* ZrO2 (polar orthorhombic, Pca2_1) co-doped with Gd on 6.25% and Si on 3.12% of cation sites, with charge-compensating vacancies on 1.56% of the O sublattice, stress-free, one Zr29Gd2SiO63 SQS, homogeneous ferroelectric reversal along the tetragonal-mediated path: r2SCAN+rVV10 (remark: 4f levels left out) saddle-point volume per cation site 34.21 Å^3, calculated bandgap (at the transition state) 4.03 eV
* bare rutile-phase SnO2(110) slab, reaction Sn* + 2 Al(CH3)3(g) → [2 Al in Sn's place, with 2 CH3 adsorbed]* + Sn(CH3)4(g) at a top Sn atom (originally bonded to 5 O), 1.29 nm² supercell: HSE06-D3(BJ)//r2SCAN+rVV10 (remark: not checked against measurements; a state may be metastable; sensitive to the slab's thickness) energy change of the conversion reaction -8.02 eV
* reaction Zn(C2H5)(acac)* → Zn(acac)* + C2H5* on Ir(111), acac: acetylacetonate: RPBE//rev-vdW-DF2 (remark: the top lies below the separated reactants or products) activation barrier relative to the adsorbed reactant -0.14 eV, transition-state level on the energy profile, with the gas-phase reactant as zero -0.19 eV
* 8-formula-unit SrTiO3 perovskite supercell with 4 Ba substituted for Sr, one quasi-random cell, (001) film at -2% biaxial strain, space group P42mc: PBEsol (remark: not checked against measurements; for one orientation of the dopants) E(strained) − E(stress-free) 28.8 meV per formula unit, ⟨σ∥⟩ (tension positive) -4.7 GPa
* the gas-phase reaction Sc(MeCp)3 → Sc(cyclo[C(CH2)CHCHCHCH])(MeCp) + MeCpH, MeCpH: 1-methylcyclopentadiene: optB88-vdW//PBE0-D3(BJ) (remark: not checked against measurements) ΔH_298K of reaction 188.6 kJ mol⁻¹
* Rh-Al compound RhAl [#221], O hopping between interstitial positions, p(H2O) = p(H2) = 1 bar, assuming a dilute solution and no compound formation: RPBE + harmonic transition-state theory on rescaled r2SCAN geometries and vibrations (remark: not checked against measurements) log₁₀[Φ/(atoms m⁻¹ s⁻¹)] at 100 °C -20.5, log₁₀[Φ/(atoms m⁻¹ s⁻¹)] at 400 °C -2.1, log₁₀[Φ/(atoms m⁻¹ s⁻¹)] at 800 °C 6.5
* rocksalt MgO, Pd at the Mg position, minimum-energy configuration at every charge state: HSE06 (remark: the supercell may bias an open shell's anisotropy; not checked against measurements) formation energy change ΔE_form of the defect in charge state 0 for a -1.5% hydrostatic change in cell volume 88 meV, formation energy change ΔE_form of the defect in charge state 0 for a +1.5% hydrostatic change in cell volume -83 meV, formation energy relative to the unstrained crystal at -2% biaxial strain in the (001) plane, most stable orientation, defect charge 0 181 meV, formation energy relative to the unstrained crystal at +2% biaxial strain in the (001) plane, most stable orientation, defect charge 0 -132 meV, E_form(ε = -1%) − E_form(ε = 0), uniaxial σ ∥ [110], q = 0, lowest-energy orientation 37 meV, E_form(ε = +1%) − E_form(ε = 0), uniaxial σ ∥ [110], q = 0, lowest-energy orientation -37 meV
* gas-phase electron–ReO2Cl2 collision process yielding the ReO2Cl⁺ fragment ion, a neutral Cl atom and 2 free electrons: CCSD(T)//ωB97X-D3(BJ) (remark: not checked against measurements; some of this molecule's thresholds have a large triples correction) thermochemical threshold at 0 K 12.88 eV
* α-Al2O3 [#167], C–N complex (C_{O}–N_{O}), charge +1, spin 1, about C1 symmetry, nucleus: Al with 4 O at 1.75 to 2.18 Å, 1 N at 1.90 Å and 1 C at 2.02 Å, 2.02 Å from the atom with the most spin: HSE06 (remark: the ground state is unsure; the sign means little, as η is near 1) ²⁷Al CQ -8.83 MHz, EFG asymmetry parameter η 0.95
* gas-phase reaction SiH3(NSi2H6) → SiH3 + NSi2H6, NSi2H6: disilylamido: ωB97M-V//PBE0-D3(BJ) (remark: not checked against measurements) bond dissociation enthalpy at 298 K 458.8 kJ mol⁻¹, reaction Gibbs energy, ΔrG, at T = 298 K and p = 1 bar 405 kJ mol⁻¹, reaction Gibbs energy, ΔrG, at T = 500 K and p = 1 bar 368 kJ mol⁻¹, reaction Gibbs energy, ΔrG, at T = 700 K and p = 1 bar 332 kJ mol⁻¹
* a-HfO2 (6.7 OH/nm²), full inhibitor layer of diethyl sulfide (bound by Et2S → Et2S*), in-plane cell area 1.19 nm², areal density of 2.5 molecules/nm²: optB88-vdW//r2SCAN+rVV10 (remark: r2SCAN+rVV10 missed its lab check on layers' densities and losses; one patch of a glass that a learned potential made; this layer may not form) average ΔE of reaction per molecule -0.99 eV, re-adsorption reaction energy of the least strongly bound molecule -0.91 eV
* gas-phase reaction CH3CCC(CH3)O → CH3C(O)CCCH2 + H: ωB97M-V//PBE0-D3(BJ) (remark: not checked against measurements) ΔH_298K of reaction 375.0 kJ mol⁻¹